transition-state theory on rev-vdW-DF2//r2SCAN+rVV10 run on otherwise Br-passivated Si(001)-2×1 surface, reaction SiH4(g) → SiH3* + H* (dissociative adsorption) at the two atoms of one dimer (bare Si and bare Si), slab model with a 2.36 nm² lateral cell (remark: r2SCAN+rVV10 missed its lab check on barriers) finished: log rate (base 10, s⁻¹ per free site) with the gas at 1 Torr as the initial state, at 400 °C = 3.8, log rate (base 10, s⁻¹ per free site) with the gas at 1 Torr as the initial state, at 600 °C = 3.6, log rate (base 10, s⁻¹ per free site) with the gas at 1 Torr as the initial state, at 800 °C = 3.5, log rate (base 10, s⁻¹ per free site) with the gas at 1 Torr as the initial state, at 1000 °C = 3.5, log10 of the rate constant in s⁻¹ from the adsorbed state at 400 °C = 10.3, log10 of the rate constant in s⁻¹ from the adsorbed state at 600 °C = 10.8
transition-state theory on HSE06-D3(BJ)//r2SCAN+rVV10 with a CCSD(T) cluster correction run on amorphous SiO2 with 4.1 Si-CH3 per nm², etch step (*O)3Si(CH3) + HF(g) → (*O)3SiF + CH4(g) (HF replacing CH3), at the Si that starts bonded to O at 1.61, O at 1.64, O at 1.66 and C at 1.84 Å, whose 1.84 Å bond breaks, 1.45 nm² cell (remark: r2SCAN+rVV10 missed its lab check on barriers; may include the release of crowding strain; one patch of a glass that a learned potential made; one site of one small amorphous model) finished: log10 of the rate of passage through the TS in s⁻¹ per free site from the gas-phase reactant at 1 Torr and 25 °C = -28.8, log10 of the rate of passage through the TS in s⁻¹ per free site from the gas-phase reactant at 1 Torr and 250 °C = -15.4, log10 of the rate of passage through the TS in s⁻¹ per free site from the gas-phase reactant at 1 Torr and 600 °C = -8.2, log10 of the rate constant in s⁻¹ for reaction from the adsorbed state at 25 °C = -25.1, log10 of the rate constant in s⁻¹ for reaction from the adsorbed state at 250 °C = -9.4, log10 of the rate constant in s⁻¹ for reaction from the adsorbed state at 600 °C = -1.0
transition-state theory on r2SCAN+rVV10 run on H-passivated 4H-SiC(000-1), reaction SiH2(g) + H* → SiH3* (insertion in a surface bond) at a surface C atom, slab model with a 0.98 nm² lateral cell (remark: not checked against measurements; a structure isn't fully relaxed) finished: log rate (base 10, s⁻¹ per free site) with the gas at 1 Torr as the initial state, at 1100 °C = 2.9, log rate (base 10, s⁻¹ per free site) with the gas at 1 Torr as the initial state, at 1350 °C = 3.0, log rate (base 10, s⁻¹ per free site) with the gas at 1 Torr as the initial state, at 1600 °C = 3.1
transition-state theory on HSE06-D3(BJ)//r2SCAN+rVV10 run on Si0.5Ge0.5(100)-(2×1), with one Cl on each dimer atom, etch step (*Ge)(*Si)(*SiCl)GeCl + Cl2(g) → (*Si)(*SiCl)GeCl2 + *GeCl (Cl2 breaking the Ge-Ge back bond), at the Ge that starts bonded to Cl at 2.16, Si at 2.40, Si at 2.47 and Ge at 2.44 Å, whose 2.44 Å bond breaks, 1.22 nm² cell (remark: r2SCAN+rVV10 missed its lab check on barriers; a lower path may exist; one random arrangement of the alloy) finished: log10 of the rate of passage through the TS in s⁻¹ per free site from the gas-phase reactant at 1 Torr and 25 °C = -22.5, log10 of the rate of passage through the TS in s⁻¹ per free site from the gas-phase reactant at 1 Torr and 250 °C = -12.0, log10 of the rate of passage through the TS in s⁻¹ per free site from the gas-phase reactant at 1 Torr and 600 °C = -6.3, log10 of the rate constant in s⁻¹ for reaction from the adsorbed state at 25 °C = -15.9, log10 of the rate constant in s⁻¹ for reaction from the adsorbed state at 250 °C = -4.3
transition-state theory on r2SCAN+rVV10 run on adsorbate-free, TiO2-terminated (001) slab of tetragonal SrTiO3, etch step CH3Cl(g) → CH3 (on 1 O) + Cl (on 1 Ti) (CH3Cl breaking its C-Cl bond), periodic surface cell, 1.21 nm² in area (remark: not checked against measurements) finished: lg(r/s⁻¹) per free surface site at 25 °C, starting from the gas at a pressure of 1 Torr = -10.7, lg(r/s⁻¹) per free surface site at 250 °C, starting from the gas at a pressure of 1 Torr = -5.6, lg(r/s⁻¹) per free surface site at 600 °C, starting from the gas at a pressure of 1 Torr = -2.7, log10 of the rate constant (s⁻¹) from the adsorbed state at 25 °C = -10.3, log10 of the rate constant (s⁻¹) from the adsorbed state at 250 °C = -0.9, log10 of the rate constant (s⁻¹) from the adsorbed state at 600 °C = 4.2
transition-state theory on HSE06-D3(BJ)//r2SCAN+rVV10 run on β-Si3N4(0001) bearing 6.0 NH2 groups and 6.0 NH groups per nm², reaction N-AlMe2* + NH3 → N-AlMe(NH2)* + CH4 (co-reactant's ligand exchange; following N-H* + AlMe3 → N-AlMe2* + CH4; the grafted Al is bonded to one N and two NH2 of the surface), slab model with a 1.50 nm² lateral cell (remark: r2SCAN+rVV10 missed its lab check on barriers) finished: log rate (base 10, s⁻¹ per free site) with the gas at 1 Torr as the initial state, at 100 °C = -14.8, log rate (base 10, s⁻¹ per free site) with the gas at 1 Torr as the initial state, at 200 °C = -11.2, log rate (base 10, s⁻¹ per free site) with the gas at 1 Torr as the initial state, at 300 °C = -8.9, log rate (base 10, s⁻¹ per free site) with the gas at 1 Torr as the initial state, at 400 °C = -7.2, log10 of the rate constant in s⁻¹ from the adsorbed state at 100 °C = -9.5, log10 of the rate constant in s⁻¹ from the adsorbed state at 200 °C = -4.9